DFT results

According to r²SCAN, a (101) slab of TaAs2 in I4/mmm (film thickness 9.5 Å) has a specific surface energy of 0.53 J m⁻².

According to r²SCAN, the (010) surface of HfPdSi in P21/m (7.8 Å film) has a specific surface energy of 2.34 J m⁻².

According to PBEsol, the (110) surface of Ta5Mo4Ni in P4/mmm (9.0 Å film) has a specific surface energy of 2.82 J m⁻².

At the HISS+SOC level, the (010) surface of Nb2RhAu2 in Immm (8.0 Å film) (remark: doubtful: it includes the strain energy of another functional's geometry) shows a specific surface energy of 2.30 J m⁻².

At the LDA level, a (001) slab of TiV in P4/nmm (film thickness 12.9 Å) (remark: doubtful: it includes the strain energy of another functional's geometry) shows a specific surface energy of 1.70 J m⁻².

According to r²SCAN+D4, a (010) slab of BaSr4O5 in C2/m (film thickness 7.3 Å) has a specific surface energy of 1.18 J m⁻².

According to HISS, a (001) slab of LaPtGe2 in Cmcm (film thickness 6.6 Å) (remark: doubtful: it includes the strain energy of another functional's geometry) has a specific surface energy of 1.16 J m⁻².

At the SevenNet-0 (machine-learned potential) level, a (110) slab of Nb5Mo3 in P4/mmm (film thickness 6.8 Å) shows a specific surface energy of 2.55 J m⁻².